Simulation summary

1. diamond cubic Si (Fd-3m), Se on Si's site next to a vacancy of Si, charge 0, spin 1, about C3v symmetry, nucleus: Si with 4 Si at 2.36 Å, 3.96 Å from the atom with the most spin, mean of 3 alike: HSE06 hybrid DFT (remark: the ground state is unsure; the isotropic part lacks core polarization) isotropic ²⁹Si hyperfine coupling a -10.0 MHz, axial ²⁹Si hyperfine coupling b (A∥ = a + 2b) -1.58 MHz